First-principles data

HfNb2VN4 (space group P3m1), neutral nitrogen interstitial (N(i)), 32 atoms per supercell, pure elements as reference by LDA (remark: doubtful: it includes the strain energy of another functional's geometry) -> defect formation energy 3.47 eV
Ti2Ag(101) surface (space group I4/mmm), 14.1 Å thick layer by r2SCAN -> work function 3.36 eV
Ga4AlAs2Sb3 (space group Cm), silicon-for-antimony substitution (Si(Sb)) (site 3 of 3), 1/9 substitution by LDA (remark: doubtful: it includes the strain energy of another functional's geometry) -> substitution energy 0.75 eV
Lu4Te3SO3 (space group C2) by HSE06 -> refractive index at 193 nm 2.287, extinction coefficient at 193 nm 1.775
AgGa4Al3(010) surface (space group C2/m), 4.3 Å thick layer by HSE12s (remark: doubtful) -> density of states within about 0.2 eV of the Fermi level 0.335 states/eV per atom
Y4C5 (space group Pbam), germanium-for-carbon substitution (Ge(C)) (site 3 of 3), 1/20 substitution by PBEsol -> density of states within about 0.4 eV of the Fermi level 0.323 states/eV per atom
BaCaRh2Ge2 (space group P4mm), silicon-for-germanium substitution (Si(Ge)) (site 2 of 2), 1/8 substitution by PBEsol+DMFT -> largest lasting moment of a d shell in the paramagnet 0.013 μB, largest instantaneous moment of a d shell 1.159 μB
RuIrO4 (space group Cmmm), neutral oxygen interstitial (O(i)), 24-atom simulation cell by r2SCAN -> density of states within about 0.4 eV of the Fermi level 0.495 states/eV per atom
Ta3TiRu4Ni4Pt4 (space group Immm) by r2SCAN -> density of states within about 0.4 eV of the Fermi level 0.705 states/eV per atom, energy of mixing from TaRuNiPt and TiRuNiPt in the Pmmm structure -4.954 meV/atom
ordered Ga0.5Al0.5Sb(110) surface (space group I-42d), 8.7 Å thick layer by LDA -> ionization potential 4.87 eV
MgPb3S2SeTe (space group I4mm) by PBEsol -> hole mass (harmonic mean over directions) 0.193 m_e
Hf4TiW (space group Amm2) by PBEsol -> density of states within about 0.4 eV of the Fermi level 1.308 states/eV per atom, energy of mixing from Ti5W and Hf5W in the Cmmm structure 31.46 meV/atom